Calculated properties

## Pt4Rh in I4/m, tetragonal
SevenNet-l3i5 (machine-learned potential) results
ΔEf: -0.02 eV atom⁻¹